Computed values

Compound	Case	Theory	Remark	Trap energy ET − EV for the -1/-2 transition, with respect to the GaAs valence band [eV]	Trap depth below the GaAs conduction band edge, -1/-2 transition [eV]	Fermi level above the amorphous HfO2 VBM at which charge states -1 and -2 have equal formation energy [eV]	Separation between the amorphous HfO2 conduction-band edge and the -1/-2 trap level, EC − Et [eV]
an As vacancy near the interface of HfO2 on GaAs(110)	5.0 Å into the GaAs from interface 1, the upper (110) face of GaAs against HfO2, at a site bonded to 4 Ga	HSE06	one site in one model; one charge is only metastable; the defect moves or rebonds away from this site; this method missed its lab check	1.27	-0.02	4.70	0.86